Rh(acac)(CO)2 adsorbed on Rh(211) precovered with 5.6 CH3 per nm², 1.78 nm² cell, acac: acetylacetonate
functional: rev-vdW-DF2
net atoms-in-molecules (AIM) charge of the adsorbate: -0.74 e
Δφ on adsorption: 0.11 eV
highest harmonic wavenumber of the adsorbate: 3058 cm-1

the aqueous equilibrium [Co(C4H4O6)(H2O)4]⁺ ⇌ [Co(C4H3O6)(H2O)3] + H2O + H⁺, ligand, in any protonation state: L-tartrate
functional: PBE0-D3(BJ)/SMD//B3LYP-D4 with 12 explicit outer waters
remark: the same calculation in ωB97M-V/SMD missed its lab check; the method's mean absolute error on like measurements is 2.2 log units
acid ionization constant (pK_a) at 25 °C: 0.3

antipolar o-ZrO$_2$ (Pbca), clamped to the polar phase's (101) plane at -3% biaxial strain, in its own lowest orientation
functional: PBEsol
remark: not checked against measurements
energy relative to the polar orthorhombic Pca2_1 film: -24.8 meV per formula unit

H-terminated Si(100)-(2×1) (one H per dimer atom), band of the Si-H stretch of SiH bonded to three Si (3 modes per cell) at the reacting site after the step Si-H* + Hf(OMe)4 → Si-Hf(OMe)3* + MeOH, 1.2 nm² cell
functional: PBEsol
remark: the product may have lower forms
mean bond distance of the stretching bonds: 1.511 Å